Calculated properties

Cs$_3$Ca$_2$H$_7$ (space group I4/mmm, #139) was studied in DFT (r2SCAN), where its ΔH$_f$ equals -0.5 eV/atom.

Within r2SCAN+rVV10, GaCrTe$_3$ (space group Pnma, #62) is found to have a magnitude of the spin contribution to the chromium magnetic moment in the presence of SOC of 3.18 Bohr magnetons and a net spin moment μ$_S$ from a spin-orbit calculation of 3.01 μB per formula unit.

Within r2SCAN+U, Ra$_2$NiNpO$_6$ (space group Fm$\bar{3}$m, #225) is found to have an O 2p orbital occupancy per atom of 4.9 and a normalized first moment of the occupied O 2p projected density of states about the VBM of -2.03 eV.

Within hybrid DFT (HSE06), CsLi$_2$Cl$_3$ (space group Pbcn, #60) is found to have a theoretical E$_g$^dir of 6.89 eV and a theoretical band-gap energy (incl. SOC) of 6.88 eV.

Sc$_2$CrC$_2$ (space group C2/m, #12) was studied in DFT (r2SCAN), where its ρλ product along the least favorable axis equals 49.9 ×10⁻¹⁶ Ω m².

Within DFT (r2SCAN), ScRuAl$_4$ (space group Pmma, #51) is found to have a nearest-neighbour bond length d(Ru–Al) of 2.36 Å and a nearest-neighbour bond length d(Sc–Ru) of 2.72 Å.

SrPd(PO4)2 (space group P-3) was studied in DFT (r2SCAN), where its B/G equals 1.46, its longitudinal wave velocity equals 5.42 km/s, its shear-wave speed c$_s$ equals 3.24 km/s, its average acoustic velocity equals 3.59 km/s, its θ$_{Debye}$ equals 466 K and its minimum lattice thermal conductivity equals 1.3 W m⁻¹ K⁻¹.

BaCaPdAu (space group R3m) was studied in DFT (r2SCAN), where its L* (CIELAB colour) equals 75, its CIELAB a* (+ red, − green) equals 9, its b* value equals 3 and its chroma (C*$_{ab}$) equals 10.

Zn$_3$TeS$_2$ (space group Cc, #9) was studied in DFT (r2SCAN), where its energy separation ΔE to the next valence band equals 0.08 eV.

Within r2SCAN+rVV10, CsLiTl2Br8 (space group R32) is found to have an electric field gradient V$_{zz}$ at Cs of 0.70 ×10²¹ V/m², a Cs-site field-gradient asymmetry parameter of 0.00, a modulus of the cesium nuclear quadrupole coupling e²Qq/h of 0.058 MHz, a highest zero-field quadrupole resonance frequency of the Cs nuclei of 0.012 MHz, an electric field gradient V$_{zz}$ at Li of -0.047 ×10²¹ V/m² and a Li-site field-gradient asymmetry parameter of 0.00.

Within r2SCAN + SOC, FrNa$_2$Cu$_3$P$_2$ (space group R$\bar{3}$m, #166) is found to have a SOC-induced valence-band spin splitting of 0.00 meV, a coefficient α of the SOC-induced valence-band spin splitting of 0.00 eV Å, a conduction-band spin splitting of 0.00 meV and a spin-splitting parameter α of the conduction band of 0.00 eV Å.

Within r2SCAN+rVV10, KNbOCl$_4$ (space group C2, #5) is found to have a G of 14.5 GPa, a Young's modulus of 35.0 GPa, a Poisson's ratio of 0.21, a density of 2.91 g/cc, a bulk modulus of 17.4 GPa and an A^U of 1.1.

Within DFT (r2SCAN), Cs$_3$Sb$_2$(NO$_3$)$_3$F$_6$ (space group C2/c, #15) is found to have an effective mass of electrons at an angle of 2° to the crystallographic c axis of 2.2 m₀, an effective mass of electrons along the crystallographic b axis of 6.6 m₀ and an electron effective mass m* along a direction tilted 2° from the reciprocal axis a* of 30 m₀.

Within r2SCAN+U, Pb2Ni(PO4)2 (space group P21/c) is found to have a m*$_{DOS}$ (electrons) of 3.4 m₀, a N$_C$ (300 K) of 1.5e+20 cm^-3, a CB1–CB2 separation within the CBM spin channel of 0.00 eV, an effective mass of a hole (m*$_h$) of 12 m₀, an effective hole mass for density of states calculations of 10 m₀ and a N$_v$ at room temperature of 8e+20 cm^-3.

Within hybrid DFT (HSE06), Li$_2$CaRhF$_8$ (space group Cmmm, #65) is found to have a theoretical E$_g$^dir of 2.36 eV.

InGaCrF$_6$ (space group C2, #5) was studied in hybrid DFT (HSE06), where its max abs(m) in Cr atomic spheres equals 3.16 Bohr magnetons.